Simulation summary

According to r2SCAN, trigonal BaPt3Sb2 (#164) has a volume of 23.1 Å³/atom.
At the r2SCAN level, trigonal Al3La6LiSe14 (#143) shows a density of 5.40 g/cm³, an energy above competing phases of -2 meV/atom and a cohesive energy of 4.88 eV/atom.